BiCa$_2$Na$_3$O$_6$ [Fddd, orthorhombic], (001) facet, 10.0 Å film | PBEsol | electron affinity 2.61 eV